Simulation summary

According to DFT (r2SCAN), Ca16NiS15 (Im-3m) has a net magnetization of 0.00 μB per atom.

At the DFT (r2SCAN) level, NaCo2ThN2 (P4_2/nnm) shows a net magnetization of 0.50 μB per atom.

According to DFT (r2SCAN), KNi2Ga4 (P4/mmm) (remark: the magnetic order is undecided) has a net magnetization of 0.12 μB per atom.

At the r²SCAN+rVV10 level, BaPaW2N6 (Cmcm) shows a net magnetization of 0.00 μB per atom.